Compound & Case & Theory & Remark & F-projected weight of the conduction-band edge [%] & Minority-minus-majority spin splitting of the conduction band minimum (CBM) [eV] \\
\hline
2H-phase WSe$_{2}$ (P63/mmc) with 1% F-for-Se substitution (dopant concentration 3.2×10²⁰ cm⁻³) & bulk vdW solid, neutral dopant array, undoped-host lattice parameters from r2SCAN+rVV10, site point group m, SOC off & r²SCAN on r²SCAN+rVV10 geometries & not checked against measurements; another form is close in energy, and other methods may prefer it & 0.7 & -0.008 \\